r²SCAN+rVV10//rev-vdW-DF2 gives the reaction NH2* + O* → NH* + OH* on Si-terminated CoSi2(111) (remark: not checked against measurements) a ΔrE for separately adsorbed species of 0.79 eV.
optB88-vdW//r²SCAN+rVV10 predicts that the reaction Hf(NMe2)4 → C8H23HfN4* + H* (by C-H scission; Hf(NMe2)4 = tetrakis(dimethylamido)hafnium) at a full inhibitor layer of aniline (bound by aniline → C6H6N* + H*; 4.5 per nm²) on clean C54-TiSi2(001) (1.57 nm² supercell) (remark: not checked against measurements; the inhibitors move aside, over an unknown barrier; the slab has a lower form) has a ΔE_rxn (separated reactants → adsorbed products) of 1.00 eV.
RPBE//rev-vdW-DF2 gives the step NH3* + F* → NH2* + HF* on the Ni-terminated δ-Ni2Si(100) surface (axis setting b < a < c) (remark: not checked against measurements) a ΔrE for separately adsorbed species of 1.03 eV.
r²SCAN+rVV10//rev-vdW-DF2 gives BF* → B* + F* on Rh(111) (remark: not checked against measurements; the slab's lower magnetic state isn't used) a ΔrE for separately adsorbed species of 1.85 eV.